Computed values

Formula; Space group; Case; Method; Remark; Result
α-Al2O3; R-3c; Pd on Al's site, in its lowest form at each charge; DD-r2SCAN; "the supercell may bias an open shell's anisotropy; not checked against measurements"; "lowest principal value of the elastic dipole (positive if it expands the crystal) (charge 0) 9.5 eV; middle principal value of the elastic dipole (positive if it expands the crystal) (charge 0) 10.4 eV; highest principal value of the elastic dipole (positive if it expands the crystal) (charge 0) 17.3 eV"
wurtzite AlN with Mg on 8.33% of the cation sites and Ti on 8.33% of the cation sites; -; (0001) film at +1% biaxial strain, one quasi-random Al40Mg4Ti4N48 cell; r2SCAN; the same calculation in r2SCAN+rVV10 missed its lab check; "optical permittivity perpendicular to c 4.59; optical permittivity along c 4.90"
a-SiO2 with a surface OH coverage of 4.1 per nm²; -; ethanethiol adsorbed, 1.45 nm² surface unit cell, gas-phase pressure of 10 Pa; transition-state theory on ωB97M-V//r2SCAN+rVV10; "not checked against measurements; one patch of a glass that a learned potential made; the slab has a lower form"; log10 of the equilibrium fractional coverage by the intact molecule, ignoring reactions (250 °C) -5.1
missing O atom with N added, near the boundary of amorphous SiO2 on amorphous InGaZnO4 (model 2); -; 1.8 Å into the a-SiO2 from interface 2; r2SCAN; "one site in one model; shallow levels aren't counted"; "stable charge with the Fermi level at the VBM of amorphous InGaZnO4 2 e; stable charge with the Fermi level at the CBM of amorphous InGaZnO4 -1 e"